Computed values

crystal  space group  case  method  remark  E_vac − E_VBM [eV]
Bi2PoSe2  R3m  two-dimensional crystal, 2 layers  r²SCAN+D3(BJ)  doubtful  6.13
AgBSe2(1 1 0) slab  I-42d  8.0 Å film  TM  -  5.40
RaBiO2I  Cmcm  (100) surface, 9.2 Å film  PBEsol  -  4.49
AlB2As3(1 0 0) slab  I-4m2  3.5 Å film  LDA  -  4.84